1. planar layered-hexagonal AlN, constrained flat, epitaxial constraint: wurtzite-phase (0001), biaxial strain +2%: r²SCAN (remark: not checked against measurements) energy above the wurtzite film 290.3 meV per formula unit
2. low-density non-crystalline InGaZnO4 (mass density 5.24 g/cm³), O atom (bonded to 1 In and 2 Ga; 3.39 Å from the defect) at an O vacancy (charge +2; the missing O was bonded to 2 Ga and 1 Zn; nearest metals Zn at 2.3 Å, Ga at 2.5 Å, Ga at 2.7 Å, In at 3.3 Å and Ga at 3.8 Å): LAK on r2SCAN geometries (remark: such values missed their lab check; a learned potential made the glass; includes a lasting rearrangement of the glass) ¹⁷O quadrupolar coupling constant C_Q 3.40 MHz
3. reaction AlH3(N(CH3)3)* → AlH3* + N(CH3)3* on Al/Ni-terminated NiAl(110) precovered with 22.4 Ni per nm², A = 0.94 nm²: harmonic transition-state theory on RPBE//rev-vdW-DF2 (remark: the barrier may be far too high, as the path may not begin at the reactant's lowest pose; only an estimate, as no saddle converged; may be too fast, as any rise to the separated fragments isn't counted) log10 of the reactive sticking probability at 300 °C 0.0
4. Si(001)-(2×1)-H surface, reaction SnCl4(g) + H* → SnCl3* + HCl(g) (exchange with a surface group; the two bonds swap partners) at a surface Ge atom next to Ge, surface supercell of 2.36 nm²: ωB97M-V//r2SCAN+rVV10 (remark: not checked against measurements; other bonds change too) reaction energy from separated reactants to separated products -0.57 eV, reaction energy from separated reactants to adsorbed products, before desorption -0.84 eV, desorption energy E_des (gaseous product) 0.27 eV
5. the gas-phase dissociative electron attachment e⁻ + TaCl(NH2) → Ta(NH2) + Cl⁻: B2GP-PLYP-D3(BJ)//ωB97X-D3(BJ) (remark: not checked against measurements; a ground state's spin is unsure; spin-contaminated) E_th (thermochemical, 0 K) 1.52 eV
6. a-SiO2 with a surface OH coverage of 4.1 per nm², reaction O-[C4H12NSi]* + HfCp2Cl2 → O-Hf(C5H5)2Cl* + [C4H12NSi]Cl (HfCp2Cl2 = dichlorobis(cyclopentadienyl)hafnium) at a full inhibitor layer of bis(dimethylamino)dimethylsilane (bound by SiMe2(NMe2)2 + H* → SiC4H12N* + C2H7N; 2.1 per nm²), less one molecule per cell,, supercell area of 1.45 nm²: optB88-vdW//r2SCAN+rVV10 (remark: not checked against measurements; a spectator ligand has slipped on or left its metal; one patch of a glass that a learned potential made; the reference layer relaxed to a lower form; the slab has a lower form) E_TS − E(separated reactants) 1.75 eV, surface reaction barrier starting from the adsorbed state 2.87 eV
7. Si–O bond cleavage in Si(OSiH3)F2-OSiH3 (a cluster model of SiO2) by H2F3⁻ in aqueous solution, 3 additional explicit H₂O, etchant at 1 mol L⁻¹, associative reaction path: LC-ωPBE-D3(BJ)/SMD//B3LYP-D4 (remark: this method missed its lab check) largest free energy barrier at 25 °C measured from the reactants or any preceding minimum 40.0 kJ mol⁻¹, common logarithm of the transition-state theory (TST) rate per bond per second in 1 molar etchant at 25 °C 5.8
8. gaseous Ru(OAc)2⁻, doublet, anion of: bis(acetato)ruthenium: r2SCAN-D4//ωB97X-D3(BJ) electronic energy of the quartet relative to the doublet 0.15 eV